Computed values

[r2SCAN + spin-orbit coupling] CdLuRbSe3 in Cmcm, orthorhombic: valence-band spin splitting = 0.00 meV, α (VB spin splitting) = 0.00 eV Å, spin splitting of the conduction band = 0.00 meV, CB spin-splitting coefficient α = 0.00 eV Å
[r2SCAN + spin-orbit coupling] MgSr3Si2O8 in C2/c, monoclinic: valence-band spin splitting = 0.00 meV, α (VB spin splitting) = 0.00 eV Å, spin splitting of the conduction band = 0.00 meV, CB spin-splitting coefficient α = 0.00 eV Å
[r2SCAN + spin-orbit coupling] LiSr2GeH in P21/m: valence-band spin splitting = 0.00 meV, α (VB spin splitting) = 0.00 eV Å, spin splitting of the conduction band = 0.00 meV, CB spin-splitting coefficient α = 0.00 eV Å
[r2SCAN + spin-orbit coupling] Na2ScCO7P in P21/m, monoclinic: valence-band spin splitting = 0.00 meV, α (VB spin splitting) = 0.00 eV Å, spin splitting of the conduction band = 0.00 meV, CB spin-splitting coefficient α = 0.00 eV Å
[r2SCAN + spin-orbit coupling] SnI4 in P-43m, cubic: valence-band spin splitting = 0.00 meV, spin splitting of the conduction band = 0.00 meV
[r2SCAN + spin-orbit coupling] ZnCdSrO3 in P21/m, monoclinic: valence-band spin splitting = 0.00 meV, α (VB spin splitting) = 0.00 eV Å, spin splitting of the conduction band = 0.00 meV, CB spin-splitting coefficient α = 0.00 eV Å
[r2SCAN + spin-orbit coupling] SbH4PO4F6 in C2/c, monoclinic: valence-band spin splitting = 0.00 meV, α (VB spin splitting) = 0.00 eV Å, spin splitting of the conduction band = 0.00 meV, CB spin-splitting coefficient α = 0.00 eV Å
[r2SCAN + spin-orbit coupling] Fe3TiSi2 in P-3m1, trigonal: valence-band spin splitting = 0.00 meV, α (VB spin splitting) = 0.00 eV Å, spin splitting of the conduction band = 0.00 meV, CB spin-splitting coefficient α = 0.00 eV Å
[r2SCAN + spin-orbit coupling] Bi2Ni2HfMg in I-42d, tetragonal: valence-band spin splitting = 86 meV, α (VB spin splitting) = 0.93 eV Å, spin splitting of the conduction band = 15 meV
[r2SCAN + spin-orbit coupling] Cs2PdN2O4Cl2 in P-1, triclinic: valence-band spin splitting = 0.00 meV, α (VB spin splitting) = 0.00 eV Å, spin splitting of the conduction band = 0.00 meV, CB spin-splitting coefficient α = 0.00 eV Å
[r2SCAN + spin-orbit coupling] ordered Mg0.75Hg0.25O in Pmn21, orthorhombic: valence-band spin splitting = 0.00 meV, spin splitting of the conduction band = 0.00 meV
[r2SCAN + spin-orbit coupling] NbScSr2O6 in C2/m, monoclinic: valence-band spin splitting = 0.00 meV, α (VB spin splitting) = 0.00 eV Å, spin splitting of the conduction band = 0.00 meV, CB spin-splitting coefficient α = 0.00 eV Å